PET-OMat-S (machine-learned potential) gives orthorhombic K4CuCrS4 (space group I222) a Voigt–Reuss–Hill shear modulus of 10.56 GPa and an aggregate Young's modulus Y (VRH) of 27.83 GPa.
r2SCAN meta-GGA gives hexagonal Nb2VN3 (space group P-6m2) an a of 2.893 Å, a c-axis length of 16.79 Å, a D_calc of 7.609 g/cc and a mean nearest-neighbour distance of 2.170 Å.
SevenNet-l3i5 (machine-learned potential) gives rhombohedral Ga2InHf2N5 (space group R-3m) a lowest Γ-point phonon frequency excluding acoustic modes (imaginary reported as negative) of -107.8 cm⁻¹.
WC predicts that B2 CuPd (space group Pm-3m) (remark: doubtful) has a DOS within ~0.4 eV of E_F of 0.676 states/eV per atom.